Simulation summary

Compound, System, Method, Remark, Core-level N 1s binding-energy shift (relative to N bonded to 2 C and Hf in gaseous HfCp(NMe2)3) [eV]
am-SiO2 with a surface concentration of 4.1 Si-CH3 moieties per nm², "N atom (in a molecule with no bond to the surface; bonded to 2 C and Hf; one of 3 alike) of intact adsorbed HfCp(NMe2)3, coverage 0.69 per nm²", HSE06 ΔSCF on r2SCAN+rVV10 geometries, "not checked against measurements; one small patch, and a learned potential made the glass", -0.80